Formula; System; Theory; Remark; Nuclear quadrupole coupling constant C_Q of ¹⁷O [MHz]
amorphous gallium zinc oxide with an atomic Ga:Zn ratio of 1:1; "O atom (bonded to 2 Ga and 1 Zn; 2.78 Å from the defect) at an O vacancy holding one H (charge -1; as H on metal; the missing O was bonded to 1 Ga and 3 Zn; nearest metals Ga at 1.8 Å, Zn at 2.6 Å, Zn at 2.6 Å, Zn at 2.7 Å and Ga at 2.8 Å)"; HSE06 on r²SCAN geometries; "such values missed their lab check; a learned potential made the glass; metals trap two of the electrons; includes a lasting rearrangement of the glass"; 5.79